With HSE06, we obtain for tetragonal RbAgBr3 (space group I4/m, tetragonal) a mean density of states in a window of roughly ±0.4 eV centred on EF of 0.189 states/eV per atom.
With PBEsol, we obtain for rhombohedral HfZrIrGa3 (space group R3m, rhombohedral) a mean density of states in a window of roughly ±0.4 eV centred on EF of 0.638 states/eV per atom and a ΔE_mix vs. R-3m Hf2IrGa3 and R-3m Zr2IrGa3 of 0.643 meV per atom.
Calculations on orthorhombic V2Ru2Ga (space group Cmcm, orthorhombic) with r2SCAN+SOC yield a formation energy of -0.41 eV per atom.
With HSE06, we obtain for Si substituting for Mo in cubic perovskite BaMoO3 (space group Pm-3m) (1 in 8) a mean density of states in a window of roughly ±0.4 eV centred on EF of 0.286 states/eV per atom.
Calculations on the (100) tetragonal BaCo2B2 surface (space group I4/mmm, tetragonal) (12.6 Å thick layer) with HSE12 (remark: doubtful: it includes the strain energy of another functional's geometry) yield a surface formation energy of 1.90 J/m².
Calculations on the (010) surface of Ba6PtAs2 (space group C2/m) (6.9 Å film) with rMS-RPBEl yield a calculated band-gap energy of 0.00 eV.
Calculations on monoclinic ordered Zr0.5Ti0.5I2 (space group Cm, monoclinic) with MACE-MPA-0+D3(BJ) (machine-learned potential) yield a volume of 30.9 Å³/atom.
Calculations on substitutional Mg on the Zn site in tetragonal ordered Cd0.25Hg0.5Zn0.25Te (space group P-42m, tetragonal) (1 out of 4) with r²SCAN yield a calculated maximum bandgap in the neighbourhood of the Fermi energy of 0.457 eV and a calculated electronic gap between occupied and empty levels of 0.457 eV.
Calculations on tetragonal Mg2ZrRh (space group P4mm, tetragonal) with PET-MAD-S 1.6 (machine-learned potential) (remark: doubtful: it relaxed to a cell whose proportions differ from the given one's by over 8%) yield a Hill shear modulus of 31.62 GPa, a VRH Young's modulus of 81.61 GPa, an elastic stiffness constant C11 of 104.9 GPa, an elastic stiffness constant C12 of 60.70 GPa, an elastic stiffness constant C13 of 52.46 GPa and an elastic stiffness constant C33 of 67.23 GPa.
With PET-MAD-S 1.6 (machine-learned potential), we obtain for the (11-20) hexagonal Ti4AlSiN2 surface (space group P-6m2, hexagonal) (7.4 Å thick layer) a surface formation energy of 2.36 J/m².
With r²SCAN, we obtain for the (100) monoclinic KBiO2 surface (space group C2/c, monoclinic) (12.8 Å thick layer) a VBM depth below vacuum of 5.40 eV.
Calculations on a neutral native Nb interstitial in triclinic Mg2Nb2O7 (space group P-1, triclinic) (44-atom simulation cell) with r2SCAN+D3(BJ)-ATM yield a calculated maximum bandgap in the neighbourhood of the Fermi energy of 2.221 eV and a calculated electronic gap between occupied and empty levels of 0.553 eV.
Calculations on orthorhombic Hf4TiW (space group Amm2, orthorhombic) with r²SCAN yield a mean density of states in a window of roughly ±0.4 eV centred on EF of 1.154 states/eV per atom and a ΔE_mix vs. Cmmm Ti5W and Cmmm Hf5W of 32.51 meV per atom.
Calculations on a neutral Cd antisite on the Hg site in monoclinic Cd2HgSe3 (space group P21, monoclinic) (relative to the pure elements, supercell of 24 atoms) with r²SCAN yield a formation energy E_f of -1.04 eV.
Calculations on the (100) tetragonal Li2TlAsS4 surface (space group I-42m, tetragonal) (16.5 Å thick layer) with LDA yield an electron affinity (EA) of 4.66 eV.
With HSE06, we obtain for substitutional Mn on the Ru site in tetragonal RuSn2 (space group I4/mcm, tetragonal) (1 out of 8) a substitution energy E_sub of -0.09 eV.
With HSE06, we obtain for substitutional Cd on the Zn site in orthorhombic ordered Mg0.5Zn0.5S (space group Pmn21, orthorhombic) (1 out of 16) a calculated maximum bandgap in the neighbourhood of the Fermi energy of 3.862 eV and a calculated electronic gap between occupied and empty levels of 3.862 eV.
With r2SCAN+SOC, we obtain for the (10-11) surface of PdAu2 (space group R-3m) (3.7 Å film) (remark: doubtful: it includes the strain energy of another functional's geometry) a surface formation energy of 1.41 J/m².
Calculations on the (100) orthorhombic Fe2Co5Ge surface (space group Pbam, orthorhombic) (9.7 Å thick layer) with HSE06 yield a magnetization M of 1.90 Bohr magnetons per atom.
With PBEsol, we obtain for substitutional Al on the Si site in tetragonal Sr2Ir2GaSi (space group P4mm, tetragonal) (1 out of 4) a mean density of states in a window of roughly ±0.4 eV centred on EF of 0.449 states/eV per atom.
Calculations on the (100) tetragonal RuNiCuAl2 surface (space group I4mm, tetragonal) (8.9 Å thick layer) with r²SCAN yield a mean density of states in a window of roughly ±0.2 eV centred on EF of 0.492 states/eV per atom.
Calculations on substitutional Pt on the Mg site in MgGeO3 ilmenite (1 out of 8) with HSE06 (remark: doubtful: it includes the strain energy of another functional's geometry) yield a substitution energy E_sub of 7.60 eV.
Calculations on tetragonal Cs2SCl4Br2 (space group I4/mmm, tetragonal) with PBEsol yield a volume of 30.3 Å³/atom.
Calculations on substitutional Ge on the O site in rock salt BaO (space group Fm-3m, cubic) (1 out of 27) with BEEF-vdW yield a calculated electronic gap between occupied and empty levels of 0.000 eV.
Calculations on Y6GaAs2 (space group P-62m) with HSE06 yield a calculated band-gap energy of 0.00 eV.
With PBEsol, we obtain for the (110) tetragonal Ca3Mg4Sc surface (space group P4/mmm, tetragonal) (13.4 Å thick layer) a work function φ of 3.28 eV.
Calculations on the neutral Sr vacancy (site 1 of 2) in trigonal Sr3TiAl2O9 (space group P-3m1, trigonal) (relative to the pure elements, supercell of 45 atoms) with PBEsol yield a formation energy E_f of 9.47 eV.
Calculations on substitutional P on the Te site in orthorhombic Sc7Te (space group Cmcm, orthorhombic) (1 out of 4) with PBEsol (remark: doubtful: it relaxed to a cell whose proportions differ from the given one's by over 8%) yield a substitution energy E_sub of -0.45 eV.
Calculations on monoclinic Pb3SSe2 (space group C2/c, monoclinic) with r²SCAN yield a shortest interatomic distance of 2.990 angstrom.
Calculations on tetragonal CaZrV2O8 (space group I-4m2, tetragonal) with r²SCAN yield a bulk modulus of 149 GPa.
Calculations on substitutional Hf on the La site in hexagonal LaAg2Al3 (space group P6/mmm, hexagonal) (1 out of 9) with HSE06 yield a mean density of states in a window of roughly ±0.4 eV centred on EF of 0.242 states/eV per atom.
Calculations on the (010) surface of MgZn2SSe2 (space group Imm2) (10.0 Å film) with PBEsol yield an electron affinity (EA) of 3.82 eV.